| Crystal | Space group | System | Theory | Result | experimental value |
|---|---|---|---|---|---|
| WAsO₄ | C2/m | - | r²SCAN | density 6.10 g/cm³; energy above competing phases 63 meV/atom; cohesive energy 5.53 eV/atom | - |
| AlYAs₂ | Pmn2₁ | - | r2SCAN+rVV10 | density 4.64 g/cm³; energy above competing phases 39 meV/atom; cohesive energy 4.73 eV/atom; states at Fermi level 0.04 per eV per atom | - |
| Zn2HfO4 | R-3m | - | r²SCAN | density 7.68 g/cm³; energy above competing phases 171 meV/atom; cohesive energy 5.35 eV/atom | - |
| SrCs₂Si₄ | P2₁3 | - | r²SCAN | density 3.25 g/cm³; energy above competing phases 58 meV/atom; cohesive energy 3.34 eV/atom | - |
| Be₂ZnTe₃ | Cc | - | r2SCAN+rVV10 | density 5.33 g/cm³; energy above competing phases 16 meV/atom | - |
| Al₂Zn₂O₅ | P6₃/mmc | - | r²SCAN | density 4.31 g/cm³; energy above competing phases 230 meV/atom; cohesive energy 5.09 eV/atom | - |
| IrCu₂O₅ | Pnna | - | r²SCAN | density 8.12 g/cm³; cohesive energy 4.34 eV/atom; states at Fermi level 0.498 per eV per atom | - |
| Rh₃BiS₆ | P2₁ | - | r2SCAN+rVV10 | density 6.35 g/cm³; energy above competing phases 40 meV/atom; cohesive energy 4.41 eV/atom | - |
| TiSrC | P2₁/m | - | r²SCAN | density 3.23 g/cm³; cohesive energy 5.27 eV/atom; states at Fermi level 0.36 per eV per atom | - |
| YB4 | P4/mbm | - | r²SCAN | density 4.33 g/cm³; energy above competing phases -115 meV/atom; cohesive energy 6.44 eV/atom; states at Fermi level 0.10 per eV per atom | density 4.36 g/cm³ (tetragonal) |
| Sc₂Te₃ | C2/c | spin-restricted | r2SCAN+rVV10 | density 5.29 g/cm³; cohesive energy 4.59 eV/atom | Sc2Te3 (phase not stated): density 5.29 g/cm³, cohesive energy 4.38 eV per atom (heats of formation) |
| Ni₃NbSe₅ | C2/m | - | r2SCAN+rVV10 | density 7.00 g/cm³; energy above competing phases 56 meV/atom; cohesive energy 4.42 eV/atom; states at Fermi level 0.46 per eV per atom | - |
| NbRhF₈ | P2₁/c | - | r2SCAN+rVV10 | density 4.20 g/cm³; energy above competing phases 83 meV/atom; cohesive energy 4.63 eV/atom | - |
| MnO₂ | Pbcn | - | r2SCAN+U+rVV10 | density 5.32 g/cm³ | MnO2 (phase not stated): density 5.02 g/cm³ |
| PdNb₂Sc | Pmma | - | r²SCAN | density 7.80 g/cm³; energy above competing phases 24 meV/atom; cohesive energy 5.68 eV/atom; states at Fermi level 1.00 per eV per atom | - |
| WCu₄Se₅ | Cm | - | r2SCAN+rVV10 | density 6.65 g/cm³; energy above competing phases 40 meV/atom; cohesive energy 4.12 eV/atom; states at Fermi level 0.19 per eV per atom | - |
| TiGa₂CoO₆ | C2/c | - | r2SCAN+U | density 5.18 g/cm³ | - |
| zincblende BP | - | - | r2SCAN+rVV10 | density 2.98 g/cm³; energy above competing phases -305 meV/atom; cohesive energy 5.42 eV/atom | density 2.89 g/cm³, cohesive energy 5.04 eV per atom (heats of formation) |
| Mn4RuOsZn2C | Pmmm | - | r²SCAN | density 9.40 g/cm³; cohesive energy 4.23 eV/atom; states at Fermi level 0.642 per eV per atom | - |
| Sn₃InLiCs₄ | P1 | - | r²SCAN | density 3.61 g/cm³; energy above competing phases 60 meV/atom; cohesive energy 2.14 eV/atom | - |
| Eu3Dy2Si3 | I4/mcm | - | r²SCAN | density 6.79 g/cm³; energy above competing phases 12 meV/atom; states at Fermi level 0.48 per eV per atom | - |
| Zn₂O₄C | Cmcm | - | r2SCAN+rVV10 | density 4.73 g/cm³; cohesive energy 4.78 eV/atom | - |
| Sn₃LaSi₃ | P-1 | - | r²SCAN | density 5.63 g/cm³; energy above competing phases 41 meV/atom; cohesive energy 4.24 eV/atom; states at Fermi level 0.35 per eV per atom | - |
| Ni2Pd6Ag | I4/mmm | - | r²SCAN | density 11.16 g/cm³; energy above competing phases 4 meV/atom; cohesive energy 4.12 eV/atom; states at Fermi level 0.68 per eV per atom | - |